First-principles data

Formula  Space group  Functional  Result
CaLaMg2  P4/mmm  r2SCAN  plasma frequency 2.25 eV; rms Fermi velocity 3.29 ×10⁵ m/s; resistivity times mean free path 34.8 ×10⁻¹⁶ Ω m²; lowest plasma frequency 1.84 eV; highest plasma frequency 2.90 eV; resistivity times mean free path along best axis 23.1 ×10⁻¹⁶ Ω m²
Ca1 Pd3 Y2  P4/mmm, No. 123  r2SCAN  colour CIELAB (L*) 79; colour CIELAB (a*) 3; colour CIELAB (b*) 18; colour CIELAB (C*) 18